DFT results

TASK on r2SCAN geometries predicts that hexagonal InN (P63mc) with O substituting for 6.25% of the N atoms (2.0×10²¹ cm⁻³) (periodically doped with neutral impurities, r2SCAN cell parameters from before doping, excluding SOC) (remark: not checked against measurements) has a dopant scattering strength for electrons 1.44 eV from the band edge at scattering vector 0.55 Å⁻¹, as rms matrix element times cell volume of 39 eV Å³.

HSE06 on r2SCAN geometries gives Si3Ge:Ti (P-4m2, [Ti] = 7.5×10²⁰ cm⁻³, 6.25% of Ge sites) (ordered alloy phase, periodic dopants in the neutral charge state, undoped r2SCAN lattice vectors, spin-orbit effects omitted) (remark: not checked against measurements) a dopant scattering strength for electrons 0.21 eV from the band edge at scattering vector 0.57 Å⁻¹, as rms matrix element times cell volume of 92 eV Å³.

HSE06 on r2SCAN geometries predicts that hexagonal AlN (P63mc) with Ga substituting for 2.78% of the Al atoms (1.3×10²¹ cm⁻³) (periodically doped with neutral impurities, r2SCAN cell parameters from before doping, excluding SOC) (remark: not checked against measurements) has a dopant scattering strength for electrons 0.80 eV from the band edge at scattering vector 0.63 Å⁻¹, as rms matrix element times cell volume of 22 eV Å³.

r²SCAN gives hexagonal GaN (P63mc) with P substituting for 2.78% of the N atoms (1.2×10²¹ cm⁻³) (periodically doped with neutral impurities, r2SCAN cell parameters from before doping, excluding SOC) (remark: not checked against measurements) a dopant scattering strength for electrons 1.21 eV from the band edge at scattering vector 0.61 Å⁻¹, as rms matrix element times cell volume of 22 eV Å³.

r²SCAN gives CdS:Al (wurtzite, P6₃mc) with Al replacing 2.78% of the Cd atoms (5.5×10²⁰ cm⁻³) (periodic impurity array (q = 0), undoped r2SCAN+rVV10 latt. params., w/o SOC) (remark: not checked against measurements) a dopant scattering strength for electrons 0.85 eV from the band edge at scattering vector 0.47 Å⁻¹, as rms matrix element times cell volume of 49 eV Å³.

LAK on r2SCAN geometries gives In-site-doped In2O3 (Ia-3) with [Zr]/([Zr] + [In]) = 1.56% (4.8×10²⁰ cm⁻³) (periodic supercell, dopant charge state q = 0, site next to 6 O, undoped r2SCAN cell parameters, site point group 2, SOC not included) (remark: not checked against measurements; another form is close in energy, and other methods may prefer it) a dopant scattering strength for electrons 0.99 eV from the band edge at scattering vector 0.54 Å⁻¹, as rms matrix element times cell volume of 53 eV Å³.

TASK on r2SCAN geometries gives In-site-doped In2O3 (Ia-3) with [Lu]/([Lu] + [In]) = 1.56% (4.8×10²⁰ cm⁻³) (periodic supercell, dopant charge state q = 0, site next to 6 O, undoped r2SCAN cell parameters, site point group 2, SOC not included) (remark: not checked against measurements; another form is close in energy, and other methods may prefer it) a dopant scattering strength for electrons 0.99 eV from the band edge at scattering vector 0.54 Å⁻¹, as rms matrix element times cell volume of 61 eV Å³.

LAK on r2SCAN geometries predicts that Zn2SnO4 (P4122) with F on 1.56% of the O sites (7.7×10²⁰ cm⁻³) (periodic array of neutral dopants, site beside 3 Zn and 1 Sn, at the undoped r2SCAN lattice, site symmetry 1, no spin-orbit coupling) (remark: not checked against measurements; another form is close in energy, and other methods may prefer it) has a dopant scattering strength for electrons 1.11 eV from the band edge at scattering vector 0.63 Å⁻¹, as rms matrix element times cell volume of 59 eV Å³.

TASK on r2SCAN geometries predicts that Si:O (Fd-3m, [O] = 7.7×10²⁰ cm⁻³, 1.56% of Si sites) (periodically arranged neutral dopants, cell fixed to the undoped r2SCAN one, site point group mm2, spin-orbit interaction omitted) (remark: not checked against measurements) has a dopant scattering strength for electrons 0.04 eV from the band edge at scattering vector 0.58 Å⁻¹, as rms matrix element times cell volume of 23 eV Å³.

r²SCAN predicts that InGaZnO4:H (R3m) at a doping concentration of 4.9×10²⁰ cm⁻³ (1% of O replaced) (Ga, Zn in separate layers, ordered array of neutral dopants, site adjacent to 1 Ga and 3 Zn atoms, undoped-host r2SCAN cell, SOC off) (remark: not checked against measurements) has a dopant scattering strength for electrons 0.80 eV from the band edge at scattering vector 0.50 Å⁻¹, as rms matrix element times cell volume of 120 eV Å³.

r²SCAN predicts that In-site-doped In2O3 (Ia-3) with [Sc]/([Sc] + [In]) = 1.56% (4.8×10²⁰ cm⁻³) (periodic supercell, dopant charge state q = 0, site next to 6 O, undoped r2SCAN cell parameters, site point group 2, SOC not included) (remark: not checked against measurements; another form is close in energy, and other methods may prefer it) has a dopant scattering strength for electrons 0.99 eV from the band edge at scattering vector 0.54 Å⁻¹, as rms matrix element times cell volume of 67 eV Å³.

r²SCAN predicts that MgZnO2 (Pmc21) with Al on 6.25% of the Zn sites (1.3×10²¹ cm⁻³) (ordered alloy, periodic array of neutral dopants, at the undoped r2SCAN lattice, no spin-orbit coupling) (remark: not checked against measurements) has a dopant scattering strength for electrons 1.26 eV from the band edge at scattering vector 0.74 Å⁻¹, as rms matrix element times cell volume of 15 eV Å³.

HSE06 on r2SCAN geometries predicts that Sc-doped InGaZnO4 (R3m, 11.1% of In sites substituted, 1.4×10²¹ cm⁻³) (non-SOC calculation, crystal with distinct Ga and Zn layers, ordered array of charge-neutral dopants, undoped lattice constants from r2SCAN) (remark: not checked against measurements) has a dopant scattering strength for electrons 1.51 eV from the band edge at scattering vector 0.73 Å⁻¹, as rms matrix element times cell volume of 45 eV Å³.

TASK on r2SCAN geometries predicts that heavily phosphorus-doped SnO2 (P42/mnm) with 2.08% tin-site substitution (5.7×10²⁰ cm⁻³) (periodically doped with neutral impurities, r2SCAN cell parameters from before doping, excluding SOC) (remark: not checked against measurements) has a dopant scattering strength for electrons 1.07 eV from the band edge at scattering vector 0.57 Å⁻¹, as rms matrix element times cell volume of 38 eV Å³.

HSE06 on r2SCAN geometries predicts that oxygen-doped cubic BN (space group F-43m), 6.25% N-site substitution, 5.3×10²¹ cm⁻³ (periodically doped with neutral impurities, r2SCAN cell parameters from before doping, excluding SOC) (remark: not checked against measurements) has a dopant scattering strength for electrons 0.00 eV from the band edge at scattering vector 1.74 Å⁻¹, as rms matrix element times cell volume of 97 eV Å³.

r²SCAN gives wurtzite CdS (P63mc) with Al on 1.39% of the Cd sites (2.8×10²⁰ cm⁻³) (periodic array of neutral dopants, at the undoped r2SCAN+rVV10 lattice, no spin-orbit coupling) (remark: not checked against measurements) a dopant scattering strength for electrons 0.46 eV from the band edge at scattering vector 0.31 Å⁻¹, as rms matrix element times cell volume of 100 eV Å³.

TASK on r2SCAN geometries predicts that Si3Ge:Pb (P-4m2, [Pb] = 7.5×10²⁰ cm⁻³, 6.25% of Ge sites) (ordered alloy phase, periodic dopants in the neutral charge state, undoped r2SCAN lattice vectors, spin-orbit effects omitted) (remark: not checked against measurements) has a dopant scattering strength for electrons 0.21 eV from the band edge at scattering vector 0.57 Å⁻¹, as rms matrix element times cell volume of 26 eV Å³.